InC2 in P4_2/mmc | r²SCAN+rVV10 | E_f 1.07 eV atom⁻¹
Ni9N in Cmmm | r2SCAN meta-GGA | E_f 0.05 eV atom⁻¹